RPBE on rescaled PBEsol geometries gives cleavage fracture on a (0001) plane decorated with Bi_Co substitutional defects in Co in P63/mmc (1 Bi per 4 primitive in-plane unit cells (planar density 4.78 × 10¹⁴ cm⁻²), electrically neutral cell, fracture plane between layers initially 1.98 Å apart) (remark: not checked against measurements) a W_sep(with Bi) − W_sep(pure) per Bi atom for rigid cleavage of -1.88 eV, an ideal cleavage strength (rigid separation, estimated at the opening where the PBEsol stress peaks) of 19.7 GPa and a relative change in maximum cleavage stress compared with the pristine crystal, estimated at the PBEsol peak-stress separation of -31.9 %.